Computed values

| Compound | Case | Method | Remark | Result |
|---|---|---|---|---|
| hydroxylated anatase TiO2(001) surface (4.7 terminal OH/nm²) | C atom (in C3H8O2Ti; bonded to H, O and 2 C) of the adsorbed product of the step (O)2Ti(OiPr)2* + H2O → (O)2Ti(OH)(OiPr)* + iPrOH (earlier: Ti(OiPr)4 binds at O-H and loses OiPr as iPrOH, then the grafted group loses OiPr as iPrOH to another O-H), θ = 0.78 nm⁻² | r2SCAN+rVV10 | the real surface's full reconstruction is left out; the product may have lower forms | bond distance R(C–H) 1.10 angstrom; bond distance R(C–O) 1.43 angstrom; bond distance R(C–C) 1.52 angstrom; perpendicular height above the outermost heavy atom of the adsorbate-free substrate 2.9 angstrom |
| clean (110) face of SnO2 in the rutile structure | C atom (in C2H6N; bonded to 3 H and N; one of 2 alike) of reacted HfCp(NMe2)3 (split into C9H17HfN2 (on O) and C2H6N (on Sn)), θ = 0.78 nm⁻² | r2SCAN+rVV10 | other products may be lower | bond distance R(C–H) 1.10 angstrom; bond distance R(C–N) 1.46 angstrom; perpendicular height above the outermost heavy atom of the adsorbate-free substrate 1.5 angstrom |
| amorphous HfO2 with 6.7 OH groups/nm² | C atom (in C6H17HfN2O; bonded to 3 H and C; one of 2 alike) of the adsorbed product of the step O-Hf(NEtMe)3* + H2O → O-Hf(NEtMe)2(OH)* + HNEtMe (earlier: Hf(NEtMe)4 binds at O-H and loses NEtMe as HNEtMe), θ = 0.84 nm⁻² | r2SCAN+rVV10 | one small patch, and a learned potential made the glass; the product may have lower forms | bond distance R(C–H) 1.09 angstrom; bond distance R(C–C) 1.53 angstrom; perpendicular height above the outermost heavy atom of the adsorbate-free substrate 2.8 angstrom |
| bare (-111) surface of monoclinic ZrO2 | C atom (bonded to 3 H and C) of intact adsorbed EtCOOH, θ = 0.75 nm⁻² | r2SCAN+rVV10 | at best metastable, as a reacted form is lower; a bond of the surface opens | bond distance R(C–H) 1.09 angstrom; bond distance R(C–C) 1.52 angstrom; perpendicular height above the outermost heavy atom of the adsorbate-free substrate 2.8 angstrom |
| α-cristobalite SiO2(101) with 4.9 single silanols per nm² | C atom (in C4H12NO3Si; bonded to H, N, O and C) of the adsorbed product of the step O-SiH2(NEt2)* + O3 → O-SiH2(NEtCHMe-OOOH)* (earlier: SiH2(NEt2)2 binds at O-H and loses NEt2 as HNEt2), coverage 0.61 per nm² | r2SCAN+rVV10 | the product may have lower forms | bond distance R(C–H) 1.09 angstrom; bond distance R(C–N) 1.42 angstrom; bond distance R(C–O) 1.49 angstrom; bond distance R(C–C) 1.51 angstrom; perpendicular height above the outermost heavy atom of the adsorbate-free substrate 3.0 angstrom |
| clean silicon (111) surface with its 2×2 adatom–rest-atom reconstruction | C atom (in CH3In; bonded to 3 H and In) of reacted InMe3 (split into CH3In (on Si) and 2 × CH3 (on Si)), θ = 0.65 nm⁻² | r2SCAN+rVV10 | the real surface's full reconstruction is left out; other products may be lower | bond distance R(C–H) 1.09 angstrom; bond distance R(C–In) 2.17 angstrom; perpendicular height above the outermost heavy atom of the adsorbate-free substrate 2.5 angstrom |
| unpassivated germanium (100) in the p(2×2) tilted-dimer structure | C atom (bonded to 3 H and Si; one of 3 alike) of intact adsorbed SiMe3(OMe), θ = 0.78 nm⁻² | r2SCAN+rVV10 | - | bond distance R(C–H) 1.09 angstrom; bond distance R(C–Si) 1.85 angstrom; perpendicular height above the outermost heavy atom of the adsorbate-free substrate 3.0 angstrom |
| amorphous InGaZnO4 with 6.9 OH groups/nm² | C atom (in C6H16N2Zr; bonded to 3 H and C; one of 2 alike) of the adsorbed product of the step O-H* + O-Zr(NEtMe)3* → (O)2Zr(NEtMe)2* + HNEtMe (earlier: Zr(NEtMe)4 binds at O-H and loses NEtMe as HNEtMe), θ = 0.86 nm⁻² | r2SCAN+rVV10 | one small patch, and a learned potential made the glass; the surface is metastable, as it has a lower form; the product may have lower forms | bond distance R(C–H) 1.09 angstrom; bond distance R(C–C) 1.53 angstrom; perpendicular height above the outermost heavy atom of the adsorbate-free substrate 1.5 angstrom |
| hydroxylated wurtzite ZnO(0001), with 5.6 bridging OH per nm² | C atom (in C4H10Al; bonded to 2 H, C and Al; C-C 1.54 Å, C-Al 1.97 Å) of reacted AlEt3 (split into C4H10Al (on O) and C2H5 (on Zn)), coverage 0.92 per nm² | r2SCAN+rVV10 | the slab has an unscreened polarization field; other products may be lower | bond distance R(C–H) 1.10 angstrom; perpendicular height above the outermost heavy atom of the adsorbate-free substrate 3.3 angstrom |
| bare Cu2O(111) | C atom (in C6H16NSi; bonded to H, N and 2 C; one of 2 alike) of reacted SiH3(NiPr2) (split into C6H16NSi (on Cu and O) and H (on Cu)), coverage 0.81 per nm² | r2SCAN+rVV10 | another termination may be more stable; the surface is metastable, as it has a lower form; includes a rearrangement of the slab; other products may be lower | bond distance R(C–H) 1.09 angstrom; bond distance R(C–N) 1.52 angstrom; C-C bond length (min) 1.52 angstrom; maximum bond distance r_max(C–C) 1.53 angstrom; perpendicular height above the outermost heavy atom of the adsorbate-free substrate 2.4 angstrom |
| clean NiSi(010) (Pnma setting, b the shortest axis) | C atom (in C4H9S; bonded to 3 H and C) of reacted BuSH (split into C4H9S (on Si) and H (on Si)), θ = 0.89 nm⁻² | r2SCAN+rVV10 | the thin slab distorts; the surface is metastable, as it has a lower form; other products may be lower | bond distance R(C–H) 1.09 angstrom; bond distance R(C–C) 1.52 angstrom; perpendicular height above the outermost heavy atom of the adsorbate-free substrate 4.5 angstrom |
| fluorinated bixbyite-type Y2O3(111) with 3.1 F atoms/nm² in bridge sites | C atom (in C3H9Si; bonded to 3 H and Si; C-Si 1.85 Å) of reacted SiMe3Cl (split into C3H9Si (on O) and Cl (on Y)), θ = 0.52 nm⁻² | r2SCAN+rVV10 | other products may be lower | bond distance R(C–H) 1.09 angstrom; perpendicular height above the outermost heavy atom of the adsorbate-free substrate 2.1 angstrom |
| W(110), with half a layer of O in threefold hollows (2×1) | C atom (in C6H14N; bonded to H, N and 2 C; C-N 1.50 Å, C-C 1.53 to 1.54 Å) of the adsorbed product of the step SiH3(NiPr2) → SiH3* + NiPr2*, coverage 0.88 per nm² | r2SCAN+rVV10 | the product may have lower forms | bond distance R(C–H) 1.13 angstrom; perpendicular height above the outermost heavy atom of the adsorbate-free substrate 1.6 angstrom |
| pristine molybdenum (110) substrate | C atom (bonded to 2 H and 2 C; C-C 1.52 to 1.53 Å) of intact adsorbed BuPO3H2, θ = 0.65 nm⁻² | r2SCAN+rVV10 | - | bond distance R(C–H) 1.10 angstrom; perpendicular height above the outermost heavy atom of the adsorbate-free substrate 3.6 angstrom |
| O-covered Ir(111) (0.25 ML, fcc sites, 2×2) | C atom (bonded to 3 H and C; one of 2 alike) of intact adsorbed HNEt2, θ = 0.98 nm⁻² | r2SCAN+rVV10 | - | bond distance R(C–H) 1.09 angstrom; bond distance R(C–C) 1.51 angstrom; perpendicular height above the outermost heavy atom of the adsorbate-free substrate 2.3 angstrom |
| NH2/NH-terminated β-Si3N4(0001) with 6.0 NH2 nm⁻² and 6.0 NH nm⁻² | C atom (in C4H13N2Si; bonded to 3 H and C; one of 3 alike) of the adsorbed product of the step N-SiH2(NHtBu)* + NH2 → N-SiH(NH2)(NHtBu)* + H (earlier: SiH2(NHtBu)2 binds at N-H and loses NHtBu as tBuNH2), θ = 0.67 nm⁻² | r2SCAN+rVV10 | the product may have lower forms | bond distance R(C–H) 1.09 angstrom; bond distance R(C–C) 1.53 angstrom; perpendicular height above the outermost heavy atom of the adsorbate-free substrate 3.7 angstrom |
| bare Cu(111) | C atom (in C6H18N3Sn; bonded to 3 H and N; one of 6 alike) of reacted Sn(NMe2)4 (split into C6H18N3Sn (on Cu) and C2H6N (on Cu)), coverage 0.67 per nm² | r2SCAN+rVV10 | other products may be lower | bond distance R(C–H) 1.10 angstrom; bond distance R(C–N) 1.44 angstrom; perpendicular height above the outermost heavy atom of the adsorbate-free substrate 3.3 angstrom |
| bare TiN(100) | C atom (bonded to H and 2 C, and to Ti of the surface) of intact adsorbed MgCp2, coverage 0.86 per nm² | r2SCAN+rVV10 | partly dissociated, with a bond stretched by over 18% | bond distance R(C–H) 1.08 angstrom; C-C bond length (min) 1.40 angstrom; maximum bond distance r_max(C–C) 1.42 angstrom; adsorbate–surface C–Ti bond length 2.73 angstrom; perpendicular height above the outermost heavy atom of the adsorbate-free substrate 2.5 angstrom |
| pristine platinum (111) substrate | C atom (in C2H5; bonded to 2 H and C, and to Pt of the surface; one of 2 alike) of reacted AlEt3 (split into C2H5Al (on Pt) and 2 × C2H5 (on Pt)), θ = 0.94 nm⁻² | r2SCAN+rVV10 | other products may be lower | bond distance R(C–H) 1.09 angstrom; bond distance R(C–C) 1.51 angstrom; adsorbate–surface C–Pt bond length 2.07 angstrom; perpendicular height above the outermost heavy atom of the adsorbate-free substrate 2.3 angstrom |
| hydroxylated β-Ga2O3(010), with 5.8 terminal OH and 5.8 bridging OH per nm² | C atom (in C2H6GaO; bonded to 3 H and Ga) of the adsorbed product of the step O-GaMe2* + N2O → O-GaMe(OMe)* + N2 (earlier: GaMe3 binds at O-H and loses Me as CH4), coverage 0.73 per nm² | r2SCAN+rVV10 | the product may have lower forms | bond distance R(C–H) 1.09 angstrom; bond distance R(C–Ga) 1.94 angstrom; perpendicular height above the outermost heavy atom of the adsorbate-free substrate 1.5 angstrom |
| hydroxylated α-Al2O3(0001), with 15.3 bridging OH per nm² | C atom (in a molecule with no bond to the surface; bonded to 3 H and Si; one of 3 alike) of intact adsorbed SiMe3(NEt2), coverage 0.73 per nm² | r2SCAN+rVV10 | - | bond distance R(C–H) 1.09 angstrom; bond distance R(C–Si) 1.88 angstrom; perpendicular height above the outermost heavy atom of the adsorbate-free substrate 5.6 angstrom |
| bare zinc-blende ZnS(110) | C atom (bonded to H and 2 C; one of 3 alike) of intact adsorbed pyridine, coverage 0.82 per nm² | r2SCAN+rVV10 | - | bond distance R(C–H) 1.08 angstrom; C-C bond length (min) 1.38 angstrom; maximum bond distance r_max(C–C) 1.39 angstrom; perpendicular height above the outermost heavy atom of the adsorbate-free substrate 3.2 angstrom |
| hydroxylated (111)-oriented slab of bixbyite In2O3 with 3.4 bridged OH groups per nm² | C atom (in CH3O; bonded to 3 H and O) of the adsorbed product of the step OH* + MeOH → OMe* + H2O, θ = 0.56 nm⁻² | r2SCAN+rVV10 | the product may have lower forms | bond distance R(C–H) 1.10 angstrom; bond distance R(C–O) 1.41 angstrom; perpendicular height above the outermost heavy atom of the adsorbate-free substrate 1.0 angstrom |
| bare Co(0001) | C atom (in C5H5Co; bonded to H, 2 C and Co; one of 5 alike) of the adsorbed product of the step Co(C5H5)(CO)* → Co(C5H5)* + CO* (earlier: CoCp(CO)2 dissociates at its bond to CO), coverage 1.19 per nm² | r2SCAN+rVV10 | the product may have lower forms | bond distance R(C–H) 1.08 angstrom; C-C bond length (min) 1.42 angstrom; maximum bond distance r_max(C–C) 1.43 angstrom; bond distance R(C–Co) 2.16 angstrom; perpendicular height above the outermost heavy atom of the adsorbate-free substrate 3.5 angstrom |
| bare RuAl(110) | C atom (bonded to H, 2 C and Co, and to Ru of the surface) of intact adsorbed CoCp2, coverage 1.00 per nm² | r2SCAN+rVV10 | partly dissociated, with a bond stretched by over 18%; may be in another magnetic state; at best metastable, as a reacted form is lower | bond distance R(C–H) 1.08 angstrom; C-C bond length (min) 1.45 angstrom; maximum bond distance r_max(C–C) 1.48 angstrom; bond distance R(C–Co) 2.21 angstrom; adsorbate–surface C–Ru bond length 2.27 angstrom; perpendicular height above the outermost heavy atom of the adsorbate-free substrate 2.5 angstrom |
| amorphous Ta2O5 with 4.7 OH per nm² | C atom (in C9H21O3Ti; bonded to H, O and 2 C; one of 3 alike) of the adsorbed product of the step O-H* + Ti(OiPr)4 → O-Ti(OiPr)3* + iPrOH, coverage 0.79 per nm² | r2SCAN+rVV10 | one small patch, and a learned potential made the glass; the surface is metastable, as it has a lower form; the product may have lower forms | bond distance R(C–H) 1.10 angstrom; bond distance R(C–O) 1.43 angstrom; bond distance R(C–C) 1.52 angstrom; perpendicular height above the outermost heavy atom of the adsorbate-free substrate 1.6 angstrom |
| pristine ruthenium (0001) substrate | C atom (bonded to H, O and 2 C; C-O 1.43 Å, C-C 1.51 to 1.52 Å; one of 3 alike) of intact adsorbed Hf(OiPr)4, θ = 0.63 nm⁻² | r2SCAN+rVV10 | - | bond distance R(C–H) 1.10 angstrom; perpendicular height above the outermost heavy atom of the adsorbate-free substrate 3.2 angstrom |
| clean hexagonal La2O3(0001) | C atom (in C2H5S; bonded to 2 H, C and S) of reacted EtSH (split into C2H5S (on La) and H (on O)), θ = 0.83 nm⁻² | r2SCAN+rVV10 | other products may be lower | bond distance R(C–H) 1.09 angstrom; bond distance R(C–C) 1.52 angstrom; bond distance R(C–S) 1.83 angstrom; perpendicular height above the outermost heavy atom of the adsorbate-free substrate 3.3 angstrom |
| unpassivated diamond (100) 2×1 with symmetric dimers | C atom (bonded to H, N and C, and to C of the surface) of intact adsorbed pyridine, θ = 0.99 nm⁻² | r2SCAN+rVV10 | - | bond distance R(C–H) 1.09 angstrom; bond distance R(C–N) 1.45 angstrom; bond distance R(C–C) 1.57 angstrom; C–C(surface) bond distance 1.55 angstrom; perpendicular height above the outermost heavy atom of the adsorbate-free substrate 1.5 angstrom |